DFT results

Compound  Symmetry  Case  Method  Remark  Result
rutile GeO$_{2}$  -  Gd-for-Ge substitution  hybrid DFT (HSE06)  not checked against measurements  ZPL energy for electron capture by the 0 charge state 3.37 eV; reorganisation energy λ for electron capture by a centre of charge 0 1.28 eV; mean phonon energy ħω for electron capture at q = 0 60 meV; Huang–Rhys factor S (lower bound, electron capture, q = 0) 21.5; classical ΔE_b for nonradiative electron capture at charge 0 0.85 eV; luminescence peak if a centre of charge 0 captures an electron radiatively 2.09 eV
c-boron phosphide  -  Au interstitial defect (Au(i))  r²SCAN with HSE06 band edges  a lower state may be missing  zero-phonon line energy E_ZPL for capture of a hole by the defect with charge 0 1.44 eV; d_FC (hole capture, initial charge state 0) 0.37 eV; average phonon energy ⟨ħω⟩ for hole trapping at a defect of charge 0 31 meV; S (Huang–Rhys, lower bound) for h⁺ capture at q = 0 11.9; crossing-point barrier for nonradiative multiphonon hole capture by the center in charge state 0 0.77 eV; spectral width of the emission at T = 300 K (h⁺ capture, initial q = 0) 0.34 eV
Ga7AlAs8 (gallium aluminum arsenide)  F-43m  Ta-for-Ga substitution (Ta(Ga)), an ordered alloy, on the 4a site with 4 As neighbours at a mean 2.46 Å  hybrid DFT (HSE06)  -  ZPL energy for electron capture by the +1 charge state 0.86 eV; reorganisation energy λ for electron capture by a centre of charge +1 0.09 eV; luminescence peak if a centre of charge +1 captures an electron radiatively 0.77 eV; full width at half maximum of the emission band at 300 K for electron capture at charge +1 0.16 eV
B-niobia  -  Pt-for-Nb substitution (Pt(Nb))  r²SCAN with HSE06 band edges  -  ZPL energy for electron capture by the 0 charge state 2.45 eV; reorganisation energy λ for electron capture by a centre of charge 0 0.89 eV; mean phonon energy ħω for electron capture at q = 0 63 meV; Huang–Rhys factor S (lower bound, electron capture, q = 0) 14.2; classical ΔE_b for nonradiative electron capture at charge 0 0.69 eV; full width at half maximum of the emission band at 300 K for electron capture at charge 0 0.61 eV